DFT results

[HSE06 on r²SCAN+rVV10 geometries] Ca/W co-substituted Pca2₁ HfO2 (Ca on 3.12% of cation sites, W on 3.12% of cation sites), σ = 0, Hf30CaWO64 SQS (one configuration), lowest path found for P reversal of 32 f.u., no constraint on the path: calculated energy band gap (at the transition state) = 4.28 eV
[one-shot HSE06 on r²SCAN+rVV10 orbitals and geometries] free-standing β-Ga2O3 (100) slab (C2/m phase) with 6 cation layers, Miller-indexed on a 12.2 × 3.0 × 5.8 Å cell, 2×1 surface supercell, no adsorbates, 1 Al replacing Ga per 35 Å² cell in the outermost cation layer (remark: not checked against measurements; the k-mesh can miss a band edge): ionisation energy at the face closer to the dopants = 8.13 eV, energy from the valence band maximum to the vacuum level at the far face = 8.18 eV, EEA at the dopant-side face = 4.03 eV, electron affinity Eea of the film face away from the dopants = 4.08 eV, calculated energy band gap (counting any surface states) = 4.10 eV
[optB88-vdW//rev-vdW-DF2] the reaction CH3CCH* → CH3CC* + H* on Al-terminated Ni2Al3(10-11) (remark: the same calculation in rev-vdW-DF2 missed its lab check): activation energy from the adsorbed reactant = 1.46 eV, ETS relative to the gas-phase reactant = -1.26 eV
[optB88-vdW//rev-vdW-DF2] the reaction Si2H6* + Cl* → SiH3SiH2* + HCl* on Si-terminated NiSi2(111) precovered with 8.7 Cl per nm², 1.15 nm² cell (remark: not checked against measurements; the surface itself rearranges; the layer rearranges into a higher form than its reference, and a lower one may exist): reaction energy for separately adsorbed reactants and products = 0.69 eV
[r²SCAN+rVV10//rev-vdW-DF2] CH3CH2I on MeCp-covered Rh(111) (MeCp coverage 1.9 nm⁻²), A = 1.57 nm² (remark: the same calculation in rev-vdW-DF2 missed its lab check on clean surfaces; the slab's lower magnetic state isn't used): E_ads (negative if bound) = -1.35 eV
[PBEsol] amorphous Si3N4 with 4.3 F and 4.3 NH per nm², band of the N-H stretch of hydrogen-bonded NH bonded to two Si (2 modes per cell), simulation cell of 1.2 nm² (remark: not checked against measurements; one small patch, and a learned potential made the glass; rough, from few k-points): IR intensity per cell summed over both in-plane directions = 130 km/mol
[rev-vdW-DF2//r²SCAN+rVV10] fluorinated rutile SnO2(110), with 9.3 F per nm², reaction Sn(PMe3)* + 4 F* → Sn vacancy + SnF4(PMe3)(g) at a top Sn atom (originally bonded to 5 O and 1 F), 1.29 nm² cell (remark: not checked against measurements; a state may be metastable; sensitive to the slab's thickness): desorption energy of the volatile etch product = 3.66 eV
[HSE06] ordered Hf0.5Zr0.5O2 in Pc, Ga_Hf-W_Hf, polar orthorhombic phase, Hf and Zr in alternate (001) planes, charge -1, spin 1, about C1 symmetry, nucleus: Zr with 7 O at 2.02 to 2.31 Å, 3.41 Å from the atom with the most spin: spin density integrated over the atom's Voronoi cell = 0.005 electrons, spin-up minus spin-down s occupation in the atom's PAW sphere = 0.002 electrons, d contribution to the site's PAW-sphere spin magnetisation = 0.004 electrons
[LDA] bilayer of BiTeCl (Te-Bi-Cl from the bottom) on BiTeCl (Cl-Bi-Te from the bottom) sliding from AcB CaB to AcB AbC stacking, stacking order: bottom → top, anions: uppercase (remark: not checked against measurements; the LDA lacks long-range dispersion): interlayer E_bind = 13.08 meV/Å²
[HSE06] anatase TiO2 in I41/amd, Fe_i center, ground-state configuration along the migration path (remark: the supercell may bias an open shell's anisotropy; not checked against measurements): lowest of the three principal elastic dipole components, charge +3, Fermi level pinned to the VBM (positive = lattice dilation) = 12.2 eV, middle principal elastic dipole moment at charge +3, Fermi level at VBM (sign convention: positive expands the crystal) = 17.5 eV, elastic dipole tensor, max. principal value (q = +3, EF at VBM, > 0 for expansion) = 22.0 eV
[PBEsol on r²SCAN geometries] Y on Zr's site in amorphous Zr41Si11N48, mean over sites (remark: not checked against measurements; a learned potential made the glass): energy of substitution with Y and Zr chemical potentials taken from the bulk elements = 0.28 eV
[r²SCAN molecular dynamics] amorphous HfO2 with 6.7 OH per nm², then modified (added HF: 6.7 per nm²), recoil ejection of H2O from the surface, kick along the outward normal to the group H2O as a whole, which has no covalent bonds to the surface and whose H is outermost, 1.19 nm² cell at 0 K, one trajectory after a recoil of 1.017 eV (remark: may be off, as the trajectory didn't conserve energy well; a learned potential made the glass): kinetic energy of H2O along the surface normal at t = 16.3 fs = 0.83 eV, kinetic energy of H2O along the surface normal at t = 34.3 fs = 0.58 eV, kinetic energy of H2O along the surface normal at t = 56.8 fs = 0.40 eV, kinetic energy of H2O along the surface normal at t = 82.3 fs = 0.30 eV, kinetic energy of H2O along the surface normal at t = 112.3 fs = 0.24 eV
[PBEsol] Hf0.75Zr0.25O2 in the orthorhombic Pbcn structure with 6.25% Al on the cation sublattice and 1.56% charge-compensating vacancies on the O sublattice, zero external stress, random alloy modelled by one Hf23Zr7Al2O63 SQS (remark: not checked against measurements): shortest pseudocubic lattice parameter = 4.920 Å, intermediate pseudocubic lattice constant = 5.161 Å, long-axis lattice parameter of the pseudocubic cell = 5.634 Å
[r²SCAN+rVV10] clean Si(100)-p(2×2) surface with asymmetric dimers, surface Si atom (bonded to 3 Si, and to Si of the adsorbate; 0.3 Å below the adsorbate-free surface's top heavy atom; one of 3 alike) beside the adsorbed product of the step SiCl3* → SiCl2* + Cl* (earlier: Si2Cl6 dissociates at its bond to SiCl3; SiCl3 = trichlorosilyl), surface coverage 0.85 nm⁻² (remark: the product may have lower forms): length of the shortest silicon–silicon bond = 2.35 Å, maximum Si–Si bond length = 2.42 Å, surface–adsorbate Si–Si bond distance = 2.36 Å
[r²SCAN with HSE06 band edges] Ta3N5 in Cmcm, Rh on Ta's site, on the 8f site with 6 N neighbours at a mean 2.09 Å, with chemical potentials relative to the elements of -0.3 eV for Rh and -1.68 eV for Ta (remark: not checked against measurements): formation energy in the -2 charge state with the Fermi level at the valence band maximum = 7.72 eV, formation energy in the -4 charge state with the Fermi level at the valence band maximum = 13.11 eV
[r²SCAN+rVV10//rev-vdW-DF2] decomposition of CH3CH2I* into CH2CH2I* and H* over Ru(0001) with MeCp preadsorbed at 1.9 × 10¹⁴ cm⁻², A = 1.59 nm² (remark: not checked against measurements; an adsorbed state may be short-lived): reaction energy for separately adsorbed reactants and products = 0.02 eV
[r²SCAN with half a core hole] amorphous In-Ga-Zn oxide (In:Ga:Zn = 5:1:3), O atom (neighbours In at 2.10 Å (which has 5 O), In at 2.13 Å (6 O), In at 2.17 Å (6 O), In at 2.55 Å (6 O)), defect-free, quenched sample 5, 1 eV broadening, energy scale calibrated to ZnO's measured peak (remark: such values missed their lab check; a learned potential made the glass): oxygen K-edge XAS onset (0.25 Mb cross-section threshold) = 531.08 eV, centre of gravity of the oxygen K-edge X-ray absorption spectrum over 528–548 eV = 538.34 eV, oxygen K-edge absorption peak energy (1st of 3 peaks) = 533.1 eV, energy of the 2nd of 3 maxima in the oxygen K-edge X-ray absorption spectrum = 539.0 eV, oxygen K-edge NEXAFS peak position (3rd peak out of 3) = 543.7 eV
[r2SCAN] Ga2O3 with an amorphous structure, O atom (bonded to 3 Ga; 2.64 Å from the defect) at an O vacancy (charge 0; the missing O was bonded to 3 Ga; nearest metals Ga at 1.5 Å, Ga at 1.6 Å, Ga at 2.1 Å, Ga at 3.2 Å and Ga at 3.4 Å) (remark: such values missed their lab check; a learned potential made the glass): ¹⁷O C_Q = 7.10 MHz, EFG asymmetry parameter η = 0.14
[HSE06] O vacancy with Mg in place of Hf beside it near the interface of monoclinic HfO2(001) on amorphous SiO2, distance to interface 1 = 0.2 Å, in m-HfO2 (remark: one site in one model; the defect moves or rebonds away from this site; a nearby site is lower; a lower state of another sort isn't counted; involves a charge at which the stack's own anions bond to each other; this method missed its lab check): E(+2/0) − Ev, m-HfO2 = 1.97 eV
[r²SCAN+rVV10] aniline adsorbed on hydroxylated monoclinic ZrO2(001), with 7.5 bridging OH per nm², coverage 0.93 per nm², intact (remark: not checked against measurements): adsorption energy E_ads (negative = exothermic) = -1.22 eV
[PW6B95-D3(BJ)//ωB97X-D3(BJ)] product complex for the gas-phase abstraction reaction WO2Cl2 + SiCl3 → WO2Cl + SiCl4, spin multiplicity 2 (remark: not checked against measurements; strong spin-orbit coupling is left out): relative enthalpy ΔH at 298 K (isolated reactants taken as zero) = -23.1 kJ mol⁻¹
[rev-vdW-DF2] H transfer to the surface (SiH2I2* → SiHI2* + H*) on the Si-terminated (112) slab of tetragonal MoSi2 with a preadsorbed F layer of 14.5 atoms nm⁻², A = 1.24 nm² (remark: this method missed its lab check on clean surfaces' barriers; the layer has a lower arrangement that the search missed; the surface itself rearranges; the layer rearranges into a higher form than its reference, and a lower one may exist; may include a further rebuilding of the surface; the clean surface was searched harder than the layer; it binds differently on the clean surface): ETS(covered) − ETS(clean), both relative to the gas phase = 1.27 eV
[PBEsol] (101)-oriented alpha-cristobalite SiO2 with 4.9 Q3 Si-OH surface sites per nm², band of the antisymmetric Si-O stretch of O bonded to two Si (one mode per cell) at the reacting site before the step O-SiMe3* + SiH2Cl2 → O-SiH2Cl* + SiMe3Cl (earlier: SiMe3(NMe2) binds at O-H and loses NMe2 as HNMe2), simulation cell of 1.6 nm² (remark: not checked against measurements): infrared band strength per cell for out-of-plane polarisation = 300 km/mol
[r²SCAN+rVV10] HfO2 in the orthorhombic Pbcn structure with 6.25% Si and 6.25% Ce substitution on the cation sublattice, zero external stress, random alloy modelled by one Hf28Si2Ce2O64 SQS: Si effective coordination number = 5.2, d_mean(Si), bond length = 1.795 Å, Hf effective coordination number = 5.7, d_mean(Hf), bond length = 2.078 Å, Ce effective coordination number = 6.2, d_mean(Ce), bond length = 2.242 Å